Crystal	Space group	Case	Functional	Remark	Result
wurtzite-derived Mg2PN3	-	Cd_P center, x_Cd = 12.5%	TM	-	cell spin magnetic moment 3 μ_B; max. atomic spin moment ms 0.532 μ_B
Cd6HgTe7	R3m	neutral Cd_Te center (site 2 of 7), 42 atoms per supercell	r2SCAN+D4	-	cell spin magnetic moment 0.000 μ_B; max. atomic spin moment ms 0.000 μ_B
In2Ga2As3Sb	Pmm2	neutral Sb_Ga center (next to 2 As and 2 Sb), 32 atoms per supercell	SCAN+rVV10	doubtful	cell spin magnetic moment 0.496 μ_B; max. atomic spin moment ms 0.077 μ_B
CuZn2AlS4	I-42m	Pb substituting for Al, 1 in 5	r2SCAN+rVV10	-	cell spin magnetic moment 1 μ_B; max. atomic spin moment ms 0.131 μ_B
alpha-TeO2	P41212	W substituting for Te, 1 in 8	r2SCAN	-	cell spin magnetic moment 2 μ_B
PdSi7O16	P1	two solute atoms far from each other	r2SCAN+D3(BJ)-ATM	-	cell spin magnetic moment 4 μ_B; max. atomic spin moment ms 0.775 μ_B
Ba2VN3	Cmce	Ge_N center (site 2 of 3), on 1 of 12 sublattice sites	MS2	-	cell spin magnetic moment 1.001 μ_B; max. atomic spin moment ms 0.274 μ_B
barium indate (Ba2In2O5)	Ima2	Pb_In center (6-fold site), on 1 of 8 sublattice sites	PBEsol	doubtful	cell spin magnetic moment 0.095 μ_B; max. atomic spin moment ms 0.016 μ_B
Hf5S8Se2	P3m1	Cl substituting for Se (site 1 of 2), 1 in 6	rVV10	doubtful: the moment doesn't fit the electron count, so bands are partly filled on this k-mesh	cell spin magnetic moment 0.506 μ_B; max. atomic spin moment ms 0.072 μ_B
rock-salt uranium antimonide	-	neutral Sb_i center, 32 atoms per supercell	PBEsol	doubtful	cell spin magnetic moment 41.13 μ_B
SnGe3Si2N8	C2/m	neutral V_Ge center (4-fold site), 28 atoms per supercell	MGGAC	-	cell spin magnetic moment 4 μ_B; max. atomic spin moment ms 0.661 μ_B
scheelite-type zirconium silicate	-	Cr_Si center, on 1 of 8 sublattice sites	r2SCAN	-	cell spin magnetic moment 2 μ_B; max. atomic spin moment ms 1.604 μ_B
Ru5Ir3AgCu	P3m1	Pd_Ir center (site 1 of 3), x_Pd = 11.1%	LDA	doubtful	cell spin magnetic moment 0.822 μ_B
Sc2InN3	P4/mmm	neutral V_In center, 48 atoms per supercell	PBEsol	doubtful	cell spin magnetic moment 0.094 μ_B; max. atomic spin moment ms 0.025 μ_B
Ca2AsI	R-3m	neutral V_Ca center, 28 atoms per supercell	LDA	-	cell spin magnetic moment 2 μ_B; max. atomic spin moment ms 0.197 μ_B
MgH4O2I2	C2/m	S_I center, on 1 of 6 sublattice sites	r2SCAN+D3(BJ)	-	cell spin magnetic moment 1 μ_B; max. atomic spin moment ms 0.707 μ_B